When Sn on As's site in zinc-blende InAs (F-43m) (charge -1) is calculated with PBEsol (partly with r²SCAN force constants) + T-matrix (remark: not checked against measurements; the defect's scattering is probably a little low; a charged defect's resonance can depend on the cell's size; the host's gap nearly or wholly closes in this functional), the lowest resonant phonon-scattering frequency, sharp or broad, from the scattering phase shifts is 1.3 THz.
We ran HSE06 (partly with r²SCAN force constants) + T-matrix on $\mathrm{F_{As}}$ in c-BAs (charge +1, 1 unpaired electron, F relaxed off the site) (remark: not checked against measurements; leaves out scattering by the defect's spin or reorientation; from a small supercell, whose images affect the defect strongly) and found that its lowest resonant phonon-scattering frequency, sharp or broad, from the scattering phase shifts is 3.3 THz.
When $\mathrm{Hf_{Al}}$ in α-Al$_2$O$_3$ (R$\bar{3}$c) (neutral, 1 unpaired electron) is calculated with PBEsol (partly with r²SCAN force constants) + T-matrix (remark: not checked against measurements; leaves out scattering by the defect's spin or reorientation; the force constants are rough; sensitive to a small gap between the defect's levels), the lowest resonant phonon-scattering frequency, sharp or broad, from the scattering phase shifts is 3.1 THz.
We ran PBEsol (partly with r²SCAN force constants) + T-matrix on interstitial Fe in α-Ga2O3 (R-3c) (charge +2, 4 unpaired electrons) (remark: not checked against measurements; the defect's scattering is probably a little low; a charged defect's resonance can depend on the cell's size; leaves out scattering by the defect's spin or reorientation) and found that its lowest resonant phonon-scattering frequency, sharp or broad, from the scattering phase shifts is 2.2 THz.
When $\mathrm{Si_{In}}$ in InP (charge +1) is calculated with HSE06 (partly with r²SCAN force constants) + T-matrix (remark: not checked against measurements; the defect's scattering is probably a little low; a charged defect's resonance can depend on the cell's size), the lowest resonant phonon-scattering frequency, sharp or broad, from the scattering phase shifts is 3.2 THz.
When Bi on Mg's site in MgO (Fm-3m) (charge +1) is calculated with r²SCAN + T-matrix (remark: not checked against measurements; the defect's scattering is probably a little low; a charged defect's resonance can depend on the cell's size), the lowest resonant phonon-scattering frequency, sharp or broad, from the scattering phase shifts is 3.3 THz.
When $\mathrm{Mg_{i}}$ in rutile GeO$_2$ (P4$_2$/mnm) (charge +2) is calculated with r²SCAN + T-matrix (remark: not checked against measurements; the defect's scattering is probably a little low; a charged defect's resonance can depend on the cell's size), the lowest resonant phonon-scattering frequency, sharp or broad, from the scattering phase shifts is 3.8 THz.
When $\mathrm{As_{N}}$ in β-Si$_3$N$_4$ (P6$_3$/m) (6h N site, charge +2, As relaxed off the site, like an interstitial beside a vacancy) is calculated with PBEsol (partly with r²SCAN force constants) + T-matrix (remark: not checked against measurements; the defect's scattering is probably a little low; a charged defect's resonance can depend on the cell's size; this method makes the pure crystal's conductivity far too high), the lowest resonant phonon-scattering frequency, sharp or broad, from the scattering phase shifts is 2.7 THz.
When $\mathrm{Fe_{i}}$ in ZnO (charge +3, 5 unpaired electrons) is calculated with HSE06 (partly with r²SCAN force constants) + T-matrix (remark: not checked against measurements; the defect's scattering is probably a little low; a charged defect's resonance can depend on the cell's size; leaves out scattering by the defect's spin or reorientation), the lowest resonant phonon-scattering frequency, sharp or broad, from the scattering phase shifts is 1.6 THz.
When $\mathrm{F_{C}}$ in 4H-SiC (P6$_3$mc) (4H polytype, hexagonal (h) C site, neutral, 1 unpaired electron, F relaxed off the site) is calculated with HSE06 (partly with r²SCAN force constants) + T-matrix (remark: not checked against measurements; leaves out scattering by the defect's spin or reorientation; from a small supercell, whose images affect the defect strongly; rough, as a distortion around the defect is nearly unstable), the lowest resonant phonon-scattering frequency, sharp or broad, from the scattering phase shifts is 3.8 THz.
We ran HSE06 (partly with r²SCAN force constants) + T-matrix on $\mathrm{Al_{i}}$ in GaAs (charge +1) (remark: not checked against measurements; the defect's scattering is probably a little low; a charged defect's resonance can depend on the cell's size) and found that its lowest resonant phonon-scattering frequency, sharp or broad, from the scattering phase shifts is 3.8 THz.
We ran HSE06 (partly with r²SCAN force constants) + T-matrix on $\mathrm{Mg_{i}}$ in AlN (charge +2) (remark: not checked against measurements; the defect's scattering is probably a little low; a charged defect's resonance can depend on the cell's size) and found that its lowest resonant phonon-scattering frequency, sharp or broad, from the scattering phase shifts is 6.0 THz.
We ran r²SCAN + T-matrix on $\mathrm{I_{Si}}$ in Si (charge +2, 1 unpaired electron) (remark: not checked against measurements; leaves out scattering by the defect's spin or reorientation) and found that its lowest resonant phonon-scattering frequency, sharp or broad, from the scattering phase shifts is 2.2 THz.
When $\mathrm{C_{O}}$ in rutile SnO$_2$ (charge -1, 1 unpaired electron) is calculated with PBEsol (partly with r²SCAN force constants) + T-matrix (remark: not checked against measurements; the defect's scattering is probably a little low; a charged defect's resonance can depend on the cell's size; leaves out scattering by the defect's spin or reorientation), the lowest resonant phonon-scattering frequency, sharp or broad, from the scattering phase shifts is 4.5 THz.
When $\mathrm{In_{Be}}$ in wurtzite BeO (charge -1) is calculated with r²SCAN + T-matrix (remark: not checked against measurements; the defect's scattering is probably a little low; a charged defect's resonance can depend on the cell's size), the lowest resonant phonon-scattering frequency, sharp or broad, from the scattering phase shifts is 3.3 THz.
When Ca on C's site in C (Fd-3m) (neutral) is calculated with HSE06 (partly with r²SCAN force constants) + T-matrix (remark: not checked against measurements; rough, as its electronic state depends on the k-points), the lowest resonant phonon-scattering frequency, sharp or broad, from the scattering phase shifts is 6.6 THz.
When interstitial Cl in BN (F-43m) (charge +1) is calculated with PBEsol (partly with r²SCAN force constants) + T-matrix (remark: not checked against measurements; the defect's scattering is probably a little low; a charged defect's resonance can depend on the cell's size; from a small supercell, whose images affect the defect strongly; rough, as an atom is too loosely held to be harmonic; rough, as its distortion may be an artifact of one k-point), the lowest resonant phonon-scattering frequency, sharp or broad, from the scattering phase shifts is 1.9 THz.
We ran PBEsol (partly with r²SCAN force constants) + T-matrix on $\mathrm{As_{i}}$ in monoclinic HfO$_2$ (charge +3) (remark: not checked against measurements; the defect's scattering is probably a little low; a charged defect's resonance can depend on the cell's size; the host's anharmonic force constants fit less well than usual) and found that its lowest resonant phonon-scattering frequency, sharp or broad, from the scattering phase shifts is 3.0 THz.
When the Zr vacancy in monoclinic ZrO$_2$ (charge -4) is calculated with PBEsol (partly with r²SCAN force constants) + T-matrix (remark: not checked against measurements; the defect's scattering is probably a little low; a charged defect's resonance can depend on the cell's size; the change in the bonds probably reaches beyond the atoms calculated; the host's anharmonic force constants fit less well than usual; a lower structure may have been missed; this charge state may not be the stable one), the lowest resonant phonon-scattering frequency, sharp or broad, from the scattering phase shifts is 2.4 THz.
We ran HSE06 (partly with r²SCAN force constants) + T-matrix on $\mathrm{Ag_{Ga}}$ in ZnInGaO$_4$ (R3m) (ordered model, neutral) (remark: not checked against measurements; the real, disordered material conducts heat much less well) and found that its lowest resonant phonon-scattering frequency, sharp or broad, from the scattering phase shifts is 2.5 THz.
When $\mathrm{Sn_{In}}$ in bixbyite In$_2$O$_3$ (Ia$\bar{3}$) (S6-symmetric In site, charge +1) is calculated with PBEsol (partly with r²SCAN force constants) + T-matrix (remark: not checked against measurements; the defect's scattering is probably a little low; a charged defect's resonance can depend on the cell's size), the lowest resonant phonon-scattering frequency, sharp or broad, from the scattering phase shifts is 3.5 THz.
We ran r²SCAN + T-matrix on $\mathrm{Co_{Si}}$ in zinc-blende Ge$_{0.5}$Si$_{0.5}$ (F$\bar{4}$3m) (ordered model, neutral, 1 unpaired electron) (remark: not checked against measurements; leaves out scattering by the defect's spin or reorientation; rough, as its electronic state depends on the k-points; the real, disordered material conducts heat much less well) and found that its lowest resonant phonon-scattering frequency, sharp or broad, from the scattering phase shifts is 1.9 THz.
We ran r²SCAN + T-matrix on interstitial Mg in AlSb (F-43m) (charge +2) (remark: not checked against measurements; the defect's scattering is probably a little low; a charged defect's resonance can depend on the cell's size) and found that its lowest resonant phonon-scattering frequency, sharp or broad, from the scattering phase shifts is 3.1 THz.
We ran HSE06 (partly with r²SCAN force constants) + T-matrix on $\mathrm{Si_{i}}$ in AlAs (charge +2) (remark: not checked against measurements; the defect's scattering is probably a little low; a charged defect's resonance can depend on the cell's size) and found that its lowest resonant phonon-scattering frequency, sharp or broad, from the scattering phase shifts is 1.6 THz.
When $\mathrm{C_{Sb}}$ in GaSb (charge -1) is calculated with PBEsol (partly with r²SCAN force constants) + T-matrix (remark: not checked against measurements; the defect's scattering is probably a little low; a charged defect's resonance can depend on the cell's size; the host's gap nearly or wholly closes in this functional), the lowest resonant phonon-scattering frequency, sharp or broad, from the scattering phase shifts is 2.4 THz.